Computed values

r2SCAN run on Si: the Si(001) surface with 1 B, 1 Cl and 2 Si added, structure 846e45 finished: energy from the start = -0.80 eV